NbYO4 [P-4m2, #115] | optB88-vdW | lowest optical phonon at the zone centre (negative if imaginary): -197.5 cm⁻¹
LiPF6 [R-3], +1% biaxial strain in the (0001) plane | DFT-PBE | lowest optical phonon at the zone centre (negative if imaginary): 52.37 cm⁻¹ | mean electronic relative permittivity: 1.845 | long-wavelength refractive index (mean over directions): 1.358 | birefringence (extraordinary less ordinary index): 0.001
Na2PtCl6 [Fm-3m] | DFT-PBEsol | lowest optical phonon at the zone centre (negative if imaginary): -81.12 cm⁻¹ | mean electronic relative permittivity: 3.620 | long-wavelength refractive index (mean over directions): 1.903 | birefringence (extraordinary less ordinary index): 0.000
ordered Ge0.25Si0.75 [P21/m, #11] | GFN1-xTB (tight binding) | lowest optical phonon at the zone centre (negative if imaginary): 56.83 cm⁻¹
W2Mo2S3Se5 [P3m1], at 6 GPa | PBE+D3(BJ) | lowest optical phonon at the zone centre (negative if imaginary): 28.62 cm⁻¹ | mean electronic relative permittivity: 14.66
TiZr2HfO8 [C222, #21], +1.6% strain along the [001] axis, no transverse cell relaxation | DFT-PBEsol | lowest optical phonon at the zone centre (negative if imaginary): 106.0 cm⁻¹
AlNaSi [P4/nmm, #129], biaxial ε∥ = +1%, (110) plane | DFT-PBE | lowest optical phonon at the zone centre (negative if imaginary): 96.95 cm⁻¹
InCaAs [P63/mmc, #194] | DFT-PBEsol | lowest optical phonon at the zone centre (negative if imaginary): 37.59 cm⁻¹
TaNbN2 [P-6] | PET-OMat-S (machine-learned potential) | lowest optical phonon at the zone centre (negative if imaginary): 157.7 cm⁻¹
AlBN2 [R3m, #160], pressurized to 10 GPa | DFT-PBEsol | lowest optical phonon at the zone centre (negative if imaginary): 298.7 cm⁻¹ | mean electronic relative permittivity: 4.833 | long-wavelength refractive index (mean over directions): 2.199 | birefringence (extraordinary less ordinary index): -0.004
GaCuS2 [P4/mmm, #123] | DFT (LDA) | lowest optical phonon at the zone centre (negative if imaginary): 75.21 cm⁻¹
ordered CaSe0.75Te0.25 [Cm, #8] | MACE-MPA-0+D3(BJ) (machine-learned potential) | lowest optical phonon at the zone centre (negative if imaginary): 28.16 cm⁻¹